Within r²SCAN+rVV10//rev-vdW-DF2, the reaction TiF4* → TiF3* + F* on Al-terminated γ-TiAl(110) precovered with 8.8 CH3 per nm² (1.37 nm² cell) (remark: the same calculation in rev-vdW-DF2 missed its lab check on clean surfaces' barriers; the layer has a lower arrangement that the search missed; the barrier may be too high, as the path starts above the reactants' lowest state; the surface itself rearranges; the layer rearranges into a higher form than its reference, and a lower one may exist; the search may have missed a lower arrangement of the layer; may include a further rebuilding of the surface; the layer is metastable; the slab's lower magnetic state isn't used) is found to have an ETS(covered) − ETS(clean), both relative to the gas phase of 0.54 eV. Within rev-vdW-DF2, the surface dissociation step H2(ad) → 2 H(ad) on iridium(211) with a pre-existing hydrogen coverage of 9.1 atoms per nm² (lateral cell area: 1.09 nm²) (remark: this method missed its lab check on clean surfaces' barriers; a stray imaginary mode, so a lower structure may lie near; the saddle is mainly another motion than the bond's breaking; the clean surface's value is doubtful) is found to have an ETS(covered) − ETS(clean), both relative to the gas phase of 0.01 eV. Within rev-vdW-DF2, *CH3CH2OH → *CH3CHOH + *H on CH3*-precovered Ru(0001), 5.9 CH3* nm⁻² (lateral cell area: 1.02 nm²) (remark: this method missed its lab check on clean surfaces' barriers; it binds differently on the clean surface) is found to have an ETS(covered) − ETS(clean), both relative to the gas phase of 0.54 eV. Within optB88-vdW//rev-vdW-DF2, the reaction Cu(hfac)(cod)* → Cu(hfac)* + cod* on Al-terminated θ-CuAl2(001) precovered with 1.6 hfac per nm² (1.83 nm² cell, cod: 1,5-cyclooctadiene, hfac: hexafluoroacetylacetonate) (remark: the same calculation in rev-vdW-DF2 missed its lab check on clean surfaces' barriers; the barrier may be far too high, as the path may not begin at the reactant's lowest pose; the surface itself rearranges; the layer rearranges into a higher form than its reference, and a lower one may exist; it binds differently on the clean surface; further bonds break past the saddle) is found to have an ETS(covered) − ETS(clean), both relative to the gas phase of 0.92 eV.